Simulation summary

| Compound | Space group | Theory | Elastic shear modulus [GPa] | Modulus of elasticity [GPa] |
|---|---|---|---|---|
| W₂Si | I4/mcm | r2SCAN | 147 | 378 |